Task: estimate the ωB97M-V//r2SCAN+rVV10 result for the reaction Hf* + F* + Hacac(g) → Hf(acac)* + HF(g) at a top Hf atom (originally bonded to 5 F and 1 O) on amorphous HfO2 with 6.7 F per nm² (1.19 nm² cell) (remark: not checked against measurements; a state may be metastable; one patch of a glass that a learned potential made; the surface is metastable, as it has a lower form).
Answer: reaction energy of the ligand uptake step -0.57 eV

Task: estimate the r2SCAN+rVV10 result for the reaction Al(Me2amd)* + F* + H(Me2amd)(g) → Al(Me2amd)2* + HF(g) (Me2amd = N,N'-dimethylacetamidinate) at a top Al atom (originally bonded to 3 F and 3 O) on fluorinated alpha-Al2O3(0001), 10.2 F/nm² (after surface restructuring, in a cell of 1.37 nm²) (remark: not checked against measurements; the starting site has a lower form; the surface has many rebuilt forms, and lower ones may exist).
Answer: reaction energy of the ligand uptake step -0.29 eV